At the r²SCAN+U level, a random solid solution of Zn(VxAl1−x)2O4 (x = 0.75) (I41/a, #88) shows an average V–O nearest-neighbor distance of 2.02 angstrom and an average Al–O nearest-neighbor distance of 1.92 angstrom.